Sc2YGaN4 in Pmmm by r2SCAN meta-GGA -> volume 12 Å³ per atom
ordered Hg<sub>0.5</sub>Zn<sub>0.5</sub>Se<sub>0.25</sub>S<sub>0.25</sub>Te<sub>0.5</sub> in #156 by HSE06 hybrid DFT -> computed band gap 0.6 eV
AgNO<sub>2</sub> in #44, +2.4% [100] uniaxial strain by DFT-LDA (remark: without LO-TO splitting) -> highest zone-center phonon 1303 cm⁻¹
TaNb2C3 in C2/m, C2/m order by PET-OMat-S (machine-learned potential) -> volume 11 Å³ per atom
Co<sub>3</sub>Ni<sub>3</sub>Cd<sub>2</sub>N<sub>2</sub> in #99 by DFT-LDA (remark: doubtful: it includes the strain energy of another functional's geometry) -> formation energy -0.2 eV per atom
6H-SiC, P63mc before relaxation by PET-OMAD-S (machine-learned potential) -> energy relative to the P3m1 structure -0.54 meV/atom
rorisite (CaFCl) in #129 by DFT (PBE) -> lowest optical phonon at the zone centre (negative if imaginary) 132.0 cm⁻¹
NaLaTi<sub>2</sub>O<sub>6</sub> in #121, biaxial ε<sub>∥</sub> = +2.4%, (001) plane by DFT (PBEsol) (remark: without LO-TO splitting) -> highest zone-center phonon 804 cm⁻¹
ordered Mo<sub>0.5</sub>W<sub>0.5</sub>B<sub>4</sub> in #12, +2.4% [001] uniaxial strain by PET-MAD-S 1.6 (machine-learned potential) -> energy relative to the unstrained cell 10.60 meV/atom, uniaxial stress, positive in tension 15.77 GPa
CsVBr<sub>3</sub> in #194, biaxial ε<sub>∥</sub> = +4.5%, (10-10) plane by r2SCAN meta-GGA (remark: not the ground state; without LO-TO splitting) -> highest zone-center phonon 255 cm⁻¹
LuFeO3 in P63cm, -2.4% uniaxial strain along [0001] by DFT (PBE) -> mean transverse strain 0.892 %
ScInCS in #156 by PBE+D3(BJ) -> volume 20 Å³ per atom
InGa<sub>3</sub>N<sub>3</sub>As in #8 by GFN1-xTB (tight binding) -> shear modulus (Hill average) 33.44 GPa, Young's modulus (Hill average) 87.87 GPa, Poisson's ratio (Hill average) 0.314, Vickers hardness (empirical estimate) 5.049 GPa, longitudinal speed of sound in a polycrystal 4.649 km/s, transverse speed of sound in a polycrystal 2.421 km/s
Al2AsP in P3m1, +3% biaxial strain in the (10-10) plane by GFN1-xTB (tight binding) -> energy relative to the unstrained cell 14.92 meV/atom, mean in-plane stress, positive in tension 3.552 GPa
ordered W<sub>0.5</sub>Mo<sub>0.5</sub>Se<sub>2</sub> in #12, uniaxially strained by -4.5% along [010], zero transverse strain by PBE+D3(BJ) -> energy relative to the unstrained cell 27.91 meV/atom, uniaxial stress, positive in tension -10.57 GPa
PbSi<sub>9</sub> in #160 by DFT (PBE) -> computed band gap 0.0 eV